VOs<sub>2</sub>Al (Fm-3m, no. 225) by DFT-LDA -> formation energy from the elements -0.5 eV per atom
matlockite-type BaFCl (P4/nmm) by GGA-PBE -> ε(0) 10
ordered Mg<sub>0.5</sub>Cd<sub>0.5</sub>Ga<sub>2</sub>O<sub>4</sub> (F-43m, no. 216), uniaxial strain ∥ [110]: -1% by AM05 -> m<sub>e</sub>* 0.24 mₑ
ordered Si<sub>0.5</sub>Sn<sub>0.5</sub> (P6<sub>3</sub>/mmc, no. 194) by PET-OMAD-S (machine-learned potential) -> VRH shear modulus G 23.45 GPa, isotropic Young's modulus in the Voigt–Reuss–Hill (VRH) scheme 62.99 GPa, ΔE relative to Pmm2 189.5 meV per atom, Poisson's ratio (Hill) 0.343, polycrystalline longitudinal sound velocity 4.225 km s⁻¹, v<sub>t</sub> (polycrystal) 2.064 km s⁻¹
SnSe2, sheet by PBE0@PBE -> E<sub>vac</sub> − E<sub>CBM</sub> 4.7 eV
MoAs (I4<sub>1</sub>md, no. 109) by LAK (remark: doubtful: it includes the strain energy of another functional's geometry) -> formation energy from the elements -0.1 eV per atom
InGaAlAs<sub>3</sub> (Cm, no. 8) by HSE06@PBE -> calculated band gap 0.9 eV
NiPd (R-3m) by GGA-PBEsol -> magnetic moment 0.5 μB per atom
In<sub>3</sub>YAl<sub>2</sub>N<sub>6</sub> (Cm, no. 8) by GGA-PBE -> orientationally averaged effective hole mass (harmonic average) 1.344 mₑ
SiCO<sub>4</sub> (C2, no. 5) by GGA-PBE (remark: doubtful) -> orientationally averaged effective hole mass (harmonic average) 5.958 mₑ
zinc-blende InN by optB88-vdW -> formation energy from the elements -0.2 eV per atom [experiment: InN (wurtzite, P63mc): formation enthalpy = -4.6 kcal/mol (298 K)]
PbSe (F-43m, no. 216) by RPBE -> calculated band gap 0.9 eV [experiment: PbSe (phase not stated): band gap = 0.26 eV (298 K, direct, at L, optical absorption)]
Ti<sub>2</sub>CuAl<sub>3</sub> (Cm, no. 8), (010) biaxial strain, ε = +0.75% by r²SCAN -> lattice constant a 9.107 angstrom, unit cell dimension b 3.797 angstrom, c 5.639 angstrom, mass density 4.374 g/cm³, mean distance to the closest neighbouring atom 2.684 angstrom, shortest Ti–neighbor distance in the first coordination shell 2.694 angstrom
Ti<sub>2</sub>MoS<sub>4</sub>Se<sub>2</sub>, 2D slab, at the lattice parameters of W<sub>2</sub>MoS<sub>4</sub>Se<sub>2</sub> by GGA-PBE -> calculated band gap 0.0 eV
SiC (P3m1, no. 156), (10-10) biaxial strain, ε = -1.5% by PBE+D3(BJ) -> orientationally averaged effective hole mass (harmonic average) 0.565 mₑ [experiment: unstrained SiC (4H, P63mc): hole mass = 1 m_e (300 K)]
TaMo<sub>2</sub> (I4/mmm, no. 139) by r²SCAN -> electronic density of states near the Fermi level (within about 0.2 eV) 0.401 states/eV per atom
Li<sub>2</sub>BiNbO<sub>6</sub> (R-3, no. 148), (0001) biaxial strain, ε = -0.5% by GGA-PBE -> strain perpendicular to the (0001) plane 0.431 %
Ru<sub>3</sub>PtPdNi (Pmm2, no. 25), (001) biaxial strain, ε = +1% by GGA-PBE -> lattice constant a 2.719 angstrom, unit cell dimension b 3.897 angstrom, c 7.954 angstrom, mass density 13.07 g/cm³, mean distance to the closest neighbouring atom 2.556 angstrom, shortest Pd–neighbor distance in the first coordination shell 2.585 angstrom
inverse spinel MgGa2O4 (Imma), -1.6% uniaxial strain along [010] by GGA-PBE (remark: doubtful) -> orientationally averaged effective hole mass (harmonic average) 0.868 mₑ
ordered Si<sub>0.5</sub>Ge<sub>0.5</sub> (R-3m, no. 166), (0001) biaxial strain, ε = +0.75% by PW91 (remark: doubtful: the gap is so narrow that the bands may be inverted) -> orientationally averaged effective hole mass (harmonic average) 0.072 mₑ
AgSn (R-3m, no. 166) by GGA-PBE -> electronic density of states near the Fermi level (within about 0.2 eV) 0.344 states/eV per atom
tetragonal Pb2CdCuO4 (P4mm) by TPSS -> calculated band gap 0.0 eV
ordered Mg<sub>0.625</sub>Hg<sub>0.375</sub> (P6<sub>3</sub>/mcm, no. 193), sheared by +3% between the [1-100] and [11-20] axes by PET-MAD-S 1.6 (machine-learned potential) -> strain energy E<sub>s</sub> 1.637 meV per atom, σ<sub>shear</sub> 0.789 GPa
Sr<sub>2</sub>AlNbO<sub>6</sub> (P4/mmm, no. 123), (001) biaxial strain, ε = +0.8% by GLLB-SC -> calculated band gap 2.2 eV
ordered In<sub>0.5</sub>Ga<sub>0.5</sub>P<sub>0.5</sub>As<sub>0.5</sub> (Pmm2, no. 25) by PET-OMat-S (machine-learned potential) -> volume per atom 25 A^3/atom
ScTaGa<sub>2</sub>As<sub>2</sub> (F222, no. 22), (100) biaxial strain, ε = +0.5% by SevenNet-l3i5 (machine-learned potential) -> volume per atom 18 A^3/atom
In2SbBr (P-6m2, no. 187), on the lattice of In2AsBr by rev-vdW-DF2 -> electronic density of states near the Fermi level (within about 0.2 eV) 0.385 states/eV per atom
double perovskite Ba<sub>2</sub>ScNbO<sub>6</sub> (Fm-3m, no. 225) by GGA-PBEsol -> formation energy from the elements -3.2 eV per atom
Ta<sub>2</sub>TiC<sub>3</sub> (P-3m1, no. 164), uniaxial strain ∥ [0001]: +3% by PET-OMAD-S (machine-learned potential) -> volume per atom 11 A^3/atom
CaCd<sub>2</sub> (I4/mmm, no. 139) by MS2 -> electronic density of states near the Fermi level (within about 0.2 eV) 0.401 states/eV per atom, Fermi velocity averaged over the Fermi surface 8.332 10⁵ m/s
AuAg<sub>2</sub>Pd<sub>3</sub> (Amm2, no. 38) by PET-OMat-S (machine-learned potential) -> volume per atom 17 A^3/atom
ThRu<sub>2</sub>Ge<sub>2</sub> (I4/mmm, no. 139), uniaxial strain ∥ [110]: -0.8% by GGA-PBEsol -> volume per atom 18 A^3/atom